{"compound": "La2NiPtO6", "space_group": "R-3, #148", "method": "r²SCAN", "mass density [g/cc]": 8.46, "E_compound − E_competing phases [meV per atom]": 10, "E_coh [eV/atom]": 5.90}
{"compound": "Ba3Pb2O7", "space_group": "I4/mmm, #139", "method": "r²SCAN", "modulus of rigidity (G) [GPa]": 56, "elastic modulus [GPa]": 143}
{"compound": "Eu3GaO6", "space_group": "Cmc21, #36", "method": "r²SCAN", "net magnetization [Bohr magnetons per atom]": 1.80}
{"compound": "Ni2SiP", "space_group": "Pmn21, #31", "method": "r²SCAN", "net magnetization [Bohr magnetons per atom]": 0.00}
{"compound": "vacancy-ordered double perovskite rubidium hexachlorotellurate(IV)", "space_group": "Fm-3m, #225", "lab value": "density = 3.146 g/cm³", "method": "r2SCAN+rVV10", "mass density [g/cc]": 3.25, "E_compound − E_competing phases [meV per atom]": -87, "E_coh [eV/atom]": 2.90}
{"compound": "dimagnesium nickel tetrahydride (Mg2NiH4)", "space_group": "C2/m, #12", "method": "r²SCAN", "ΔEf [eV/atom]": -0.28}
{"compound": "Cs2Ba(O2)2", "space_group": "Fddd, #70", "method": "HSE06", "calculated minimum vertical gap between the valence and conduction bands [eV]": 3.20}
{"compound": "MnB2O4", "space_group": "Ama2, #40", "method": "r2SCAN+U", "ΔEf [eV/atom]": -2.50}